We ran RS-DDH+SOC on K2Li2TiS4 (C222) and found that its calculated band gap is 4.26 eV. We ran optB88-vdW on MgAu2F8 (C2/m) and found that its calculated band gap is 1.16 eV.